First-principles data

orthorhombic ordered Mg0.2Hg0.8Se0.2Te0.8 (Imm2) / r2SCAN meta-GGA / enthalpy of formation: -0.40 eV/atom
Ir4CuAl3 (Pmmm) / SG4 / density of states N(E) averaged over approximately EF ± 0.2 eV: 0.383 states/eV per atom
monoclinic ordered Cu2Zn0.5Cd0.5SnS4 (C2), +1% biaxial strain in the (001) plane / HSE06 hybrid DFT / cell volume per atom: 21.1 A^3/atom
rhombohedral H4MnSb3NS6 (R3) / r2SCAN meta-GGA / enthalpy of formation: -0.43 eV/atom